DFT (PBE) run on FePCl(100) surface [Pmn2₁, No. 31], 5.0 Å film (remark: doubtful) finished: mean nearest-neighbour distance = 2.130 Å, separation of the film's two opposite outermost atomic planes = 3.664 Å, separation of the closest pair of atoms = 2.054 Å
SevenNet-l3i5 (machine-learned potential) run on GaAlO₃ [Cm, No. 8], neutral O vacancy (V(O)) (next to 3 Al), 30-atom cell, from the pure elements finished: formation energy = 7.00 eV